First-principles data

| Crystal | Symmetry | Theory | Remark | ΔH_mix relative to Ti2Cu3 (I4/mmm) and Ti2Ag3 (I4/mmm) [meV/atom] |
|---|---|---|---|---|
| Ti4CuAg5 | Amm2, No. 38 | DFT-PBEsol | doubtful: the cell and its end members may not have kept one structure | 30.01 |
| Ti4Cu3Ag3 | Amm2, No. 38 | r2SCAN+D3(BJ)-ATM | not the ground state; doubtful: it includes the strain energy of another functional's geometry | 64.91 |